Computed values

the gas-phase ligand exchange HfI4 + SiCl4 → HfClI3 + SiCl3I / ωB97M-V//ωB97X-D3(BJ) (remark: not checked against measurements) / enthalpy barrier at 298 K with respect to the free reactants on the singlet potential energy surface 104.6 kJ/mol
CH3OH* dissociation to CH3O* and H* on Ru(0001) with 1.9 preadsorbed methylcyclopentadienyl groups per nm², A = 1.59 nm² / r²SCAN+rVV10//rev-vdW-DF2 (remark: the same calculation in rev-vdW-DF2 missed its lab check on clean surfaces' barriers) / barrier height from the adsorbed reactant to the transition state 0.64 eV / reverse E_a relative to isolated adsorbed products 1.55 eV